compound; symmetry; system; functional; result
orthorhombic TiNbSi₄; No. 22; -; DFT-PBEsol; "cell length a 4.782 Å; lattice parameter b 8.254 Å; c 8.571 Å; crystal density 4.970 g cm⁻³; average nearest-neighbor distance 2.533 Å; shortest interatomic distance 2.517 Å"
Ge2SiN4; R3m; C substituting for N (site 4 of 4), 12.5% C; DFT-PBEsol; "cell length a 5.707 Å; c 14.26 Å; mean dopant-site bond length (CN = 4) 1.955 Å; ΔV/V (per-atom volumes) 1.992 %"